Calculated properties

crystal, symmetry, system, theory, result
orthorhombic MnAl6, No. 63, -, LDA, average DOS within approximately ±0.4 eV of the Fermi level 0.334 states/eV per atom
orthorhombic Al2TiN3, No. 65, -, r2SCAN-L, average DOS within approximately ±0.4 eV of the Fermi level 0.198 states/eV per atom
trigonal ordered HfSe1.75Te0.25, No. 156, -, optB88-vdW, average DOS within approximately ±0.4 eV of the Fermi level 0.166 states/eV per atom
tetragonal CoPtPdCu, No. 99, UUD spin structure, rev-vdW-DF2, average DOS within approximately ±0.4 eV of the Fermi level 1.187 states/eV per atom; spin polarisation in the vicinity of the Fermi level -15.43 %; maximum local spin moment 1.864 μ_B; total energy relative to the calculation initialised with parallel magnetic moments 174.7 meV per Co atom
trigonal GeSi3C3Sn, No. 156, uniaxially strained by -1% along [0001], rMS-RPBEl, average DOS within approximately ±0.4 eV of the Fermi level 0.118 states/eV per atom; E(ε) − E(0) 1.226 meV atom⁻¹; applied uniaxial stress (σ > 0 for tension) -3.034 GPa
monoclinic Fe3Co2Ni7, No. 5, -, mBEEF, average DOS within approximately ±0.4 eV of the Fermi level 0.522 states/eV per atom; spin polarisation in the vicinity of the Fermi level -46.61 %; maximum local spin moment 3.056 μ_B
trigonal NbPt4S6Se4, No. 156, uniaxially strained by +1.6% along [11-20], HSE06, average DOS within approximately ±0.4 eV of the Fermi level 0.133 states/eV per atom
hP12-tungsten diboride, No. 194, -, SCAN, average DOS within approximately ±0.4 eV of the Fermi level 0.255 states/eV per atom
tetragonal Ba2TiRuO6, No. 123, "P4/mmm ordering, 33% unlike pairs", PBEsol, average DOS within approximately ±0.4 eV of the Fermi level 0.355 states/eV per atom; ΔE relative to the Fm-3m configuration 11.88 meV atom⁻¹
RuPtAl2, P4/mmm, P4/mmm order with 67% unlike pairs, mBEEF, average DOS within approximately ±0.4 eV of the Fermi level 0.164 states/eV per atom
orthorhombic FeMo4CoAl6, No. 38, -, r2SCAN, average DOS within approximately ±0.4 eV of the Fermi level 0.760 states/eV per atom
cubic PdAgZnAl, No. 216, -, PBEsol, average DOS within approximately ±0.4 eV of the Fermi level 0.275 states/eV per atom
hexagonal Ba5Ga5Sn, No. 187, +2.4% (0001) biaxial strain, SG4, average DOS within approximately ±0.4 eV of the Fermi level 0.428 states/eV per atom
Hf4Pd7Ge6, Im-3m, at 2.5 GPa, LAK, average DOS within approximately ±0.4 eV of the Fermi level 0.612 states/eV per atom
tetragonal La2Cu2S5, No. 84, -, PBEsol+U+SOC, average DOS within approximately ±0.4 eV of the Fermi level 0.322 states/eV per atom
monoclinic SnMo3SSe7, No. 6, lattice fixed to that of VMo3SSe7, rev-vdW-DF2, average DOS within approximately ±0.4 eV of the Fermi level 0.238 states/eV per atom
SrAg2IrF8, P2/m, on the lattice of BaAg2IrF8, optPBE-vdW, average DOS within approximately ±0.4 eV of the Fermi level 0.493 states/eV per atom; spin polarisation in the vicinity of the Fermi level -33.49 %; maximum local spin moment 0.570 μ_B
trigonal Cd6Se5Te, No. 164, -, TASK, average DOS within approximately ±0.4 eV of the Fermi level 0.083 states/eV per atom
tetragonal ordered SnTaTe0.25Se0.75, No. 107, +2% (001) biaxial strain, HSE06+D3(BJ), average DOS within approximately ±0.4 eV of the Fermi level 0.335 states/eV per atom; average in-plane stress (tensile positive) 3.456 GPa
In2BiSe, Fd-3m, -, vdW-DF3-opt1, average DOS within approximately ±0.4 eV of the Fermi level 0.494 states/eV per atom
monoclinic ordered FeIn0.5Ga1.5Se4, No. 5, treated as non-magnetic, r2SCAN, average DOS within approximately ±0.4 eV of the Fermi level 0.799 states/eV per atom
tetragonal ordered Mg0.5Cd0.5Y3Sn2, No. 123, -, MS-PBEl, average DOS within approximately ±0.4 eV of the Fermi level 0.734 states/eV per atom
monoclinic MnRuSi, No. 8, lattice fixed to that of MnFeSi, PBEsol, average DOS within approximately ±0.4 eV of the Fermi level 0.299 states/eV per atom; maximum local spin moment 2.072 μ_B
monoclinic NiPtAg4Cu10, No. 6, uniaxially strained by -3% along [001], HSE06, average DOS within approximately ±0.4 eV of the Fermi level 0.269 states/eV per atom
monoclinic BeCu2PbSe4, No. 5, -, PBEsol+D3(BJ), average DOS within approximately ±0.4 eV of the Fermi level 0.404 states/eV per atom
trigonal NbMo3SSe7, No. 156, +1.6% (0001) biaxial strain, r2SCAN, average DOS within approximately ±0.4 eV of the Fermi level 0.218 states/eV per atom
trigonal Co6NiTa2V2, No. 156, -, r2SCAN, average DOS within approximately ±0.4 eV of the Fermi level 0.868 states/eV per atom
tetragonal ordered Ta2Se0.25S0.75, No. 107, at a pressure of 6 GPa, BEEF-vdW, average DOS within approximately ±0.4 eV of the Fermi level 0.526 states/eV per atom
hexagonal NbCo3Ge2, No. 194, -, LDA, average DOS within approximately ±0.4 eV of the Fermi level 0.741 states/eV per atom; maximum local spin moment 0.000 μ_B
Sc2In4Te3S5, Pm, +2.25% shear strain between [100] and [010], rev-vdW-DF2, average DOS within approximately ±0.4 eV of the Fermi level 0.332 states/eV per atom; E(ε) − E(0) 0.825 meV atom⁻¹; shear stress 0.423 GPa
Nb4CrB6, Cmmm, -, r2SCAN, average DOS within approximately ±0.4 eV of the Fermi level 0.271 states/eV per atom; spin polarisation in the vicinity of the Fermi level 26.43 %; maximum local spin moment 2.431 μ_B
rhombohedral VSb3Te8, No. 166, -, vdW-DF, average DOS within approximately ±0.4 eV of the Fermi level 0.620 states/eV per atom; spin polarisation in the vicinity of the Fermi level 10.43 %; maximum local spin moment 1.652 μ_B